{"formula": "a Si dangling bond (backed by two N and one O) with added O near the interface of Si2N2O on Si(001)", "case": "3.4 Å into the amorphous Si2N2O from interface 2", "xc": "DFT-HSE06", "remark": "one site in one model; the site was built around H, so may be tight; a lower structure may be missing; the passivant also bonds to other atoms; not checked against measurements", "passivation energy relative to O₂ molecules (negative if exothermic) with the Fermi level at Si midgap [eV]": -2.93, "passivation energy ΔE_pass with H₂O as precursor and H₂ as by-product (negative = exothermic), E_F at midgap of Si [eV]": -0.32}
{"formula": "V_As–O complex near the interface of Al₂O₃ with As-terminated GaAs(001)", "case": "0.7 Å inside the GaAs from interface 1, where its top As-terminated (001) surface meets Al₂O₃", "xc": "HISS", "remark": "one site in one model; includes a wider rearrangement of the stack; the defect moves or rebonds away from this site; not checked against measurements", "energy of reaction for passivation, with the atomic chemical potential fixed by O₂ molecules and E_F at the centre of the GaAs band gap (negative if energy is released) [eV]": -5.17, "passivation reaction energy (negative if exothermic) from H2O, releasing H2 (Fermi level at mid-gap of GaAs) [eV]": -2.41}